Q: What does ωB97M-V/SMD//B3LYP-D4 give for the aqueous cleavage of the Si-O bond of Si(OH)2-O in the ring Si(OH)2O(SiH2O)3 (a cluster model of SiO2) by HF (3 further explicit waters, etchant at 1 mol/L, associative path) (remark: this method missed its lab check)?
A: The reactant complex (RC) electronic energy relative to infinitely separated reactants is -36.1 kJ mol⁻¹, the relative electronic energy of TS1 (Si–F formation and 2 H transfers, separated reactants taken as zero) is -12.0 kJ mol⁻¹, the ΔE_elec of the first intermediate (adduct) vs. separated reactants is -38.3 kJ mol⁻¹, the Eel(TS2, H transfer) − Eel(separated reactants) is -21.6 kJ mol⁻¹, the Eel(INT2, adduct) − Eel(separated reactants) is -25.6 kJ mol⁻¹ and the electronic energy of the third transition state (Si–O bond breaking) with respect to the separated reactants is -23.3 kJ mol⁻¹.

Task: estimate the ωB97X-D3(BJ) result for gaseous SnClBr3⁺ (doublet, cation of: tribromochlorotin).
Answer: largest angle subtended at Sn by Br and Cl 120 degrees

Task: estimate the r2SCAN+rVV10 on r2SCAN geometries result for one extra Cu atom in 7% F fluorosilicate glass (SiOF) (average of the lowest-energy sites of the cells) (remark: not checked against measurements; the glass is a bond-switching model).
Answer: trap level Et − Ev (2+/+) 0.19 eV and trap level Et − Ev (+/-) 4.54 eV

Q: What does transition-state theory on HSE06-D3(BJ)//r2SCAN+rVV10 give for the reaction C7H18NO2Si* + H* → C3H9N + C4H10O2Si* at a full inhibitor layer of (3-aminopropyl)triethoxysilane (bound by APTES + H* → SiC7H18NO2* + C2H6O; 1.4 per nm²) on a-SiO2 with a surface OH coverage of 4.1 per nm² (surface cell area 1.45 nm²) (remark: r2SCAN+rVV10 missed its lab check on layers' densities and losses; a higher saddle may lie on the way; one patch of a glass that a learned potential made; the saddle covers only part of the step; the slab has a lower form)?
A: The log10 of the net turnover frequency in s⁻¹ at 150 °C, neglecting competing reactions is -15.6, the log10 of the net turnover frequency in s⁻¹ at 250 °C, neglecting competing reactions is -9.9, the log10 of the net turnover frequency in s⁻¹ at 350 °C, neglecting competing reactions is -6.1 and the log10 of the net turnover frequency in s⁻¹ at 450 °C, neglecting competing reactions is -3.3.